the ordered Ba0.2Sr0.8O (010) surface (C2/m) (film 3.7 angstroms in thickness) was studied in r2SCAN, where its electron affinity equals 0.96 eV.
Within r2SCAN, the Ga4NP2Sb (11-20) surface (P3m1) (film 5.7 angstroms in thickness) is found to have an electron affinity of 4.29 eV.
Within PBE0@PBE, a sheet of Ga2SeS (R3m) (2 layers) (remark: doubtful) is found to have an electron affinity of 3.01 eV.
the Sn5CdSe6 (010) surface (C2/m) (film 18.8 angstroms in thickness) was studied in PBEsol, where its electron affinity equals 4.24 eV.